{"compound": "intermediate of the gas-phase ligand exchange Sc(acac)3 + AlH3 → ScH(acac)2 + AlH2(acac)", "system": "singlet, with both the old and the new bonds, off the path; acac: acetylacetonate", "method": "ωB97X-D3(BJ)", "separation of the aluminum and oxygen atoms between which the reaction forms a bond [angstrom]": 1.87, "Al–O Mayer BO (bond made in the reaction)": 0.57}